Calculated properties

| Crystal | Space group | Method | Remark | ΔE_mix vs. P-43m CrNi3S4 and P-43m CrCo3S4 [meV/atom] |
|---|---|---|---|---|
| Ni3Co3Cr2S8 | F222, No. 22 | OFR2 | doubtful: it includes the strain energy of another functional's geometry | 0.834 |